According to DFT (r2SCAN), SrAu (Cmcm) has an unscreened Drude plasma frequency ħω_p of 4.45 eV, a minimum unscreened plasma energy over polarizations of 3.75 eV, a lowest bulk plasmon energy of 2.34 eV, a width of the transparency window above the plasmon of 0.00 eV, a quasi-static Q_LSPR (−ε1/ε2) at 633 nm of 0.79 and a solar energy absorption of an opaque layer of 43 %.

At the DFT (r2SCAN) level, MgGa2Al (P4/mmm, #123) shows an unscreened Drude plasma frequency ħω_p of 10.81 eV, a minimum unscreened plasma energy over polarizations of 10.35 eV, a lowest bulk plasmon energy of 14.01 eV, a quasi-static Q_LSPR (−ε1/ε2) at 633 nm of 1.4, a solar energy absorption of an opaque layer of 13 % and a T_lum (film thickness 10 nm) of 9 %.

At the DFT (r2SCAN) level, CaPd2P2 (I4/mmm, #139) shows an unscreened Drude plasma frequency ħω_p of 5.08 eV, a minimum unscreened plasma energy over polarizations of 4.46 eV, a lowest bulk plasmon energy of 15.34 eV, a solar energy absorption of an opaque layer of 51 %, a T_lum (film thickness 10 nm) of 36 % and a width of the photon-energy range with hyperbolic dispersion of 0.09 eV.

At the r2SCAN+rVV10 level, Y3AuSe2 (Immm, #71) shows an unscreened Drude plasma frequency ħω_p of 3.16 eV, a minimum unscreened plasma energy over polarizations of 2.56 eV, a lowest bulk plasmon energy of 12.03 eV, a solar energy absorption of an opaque layer of 57 %, a T_lum (film thickness 10 nm) of 42 % and a width of the photon-energy range with hyperbolic dispersion of 0.00 eV.